A full inhibitor layer of 1,3-diisopropylimidazol-2-ylidene (bound by IiPr → IiPr*) on clean Cu(111) (1.48 nm² supercell, coverage of 1.3 molecules/nm²) was studied in r²SCAN+rVV10, where its mean interatomic distance of the C-Cu bonds to the surface equals 2.01 Å, its mean Bader charge of the largest adsorbed fragment of a molecule equals 0.04 e and its Δμ per cell vs. the uninhibited surface (positive for positive end outward) equals 1.84 e Å.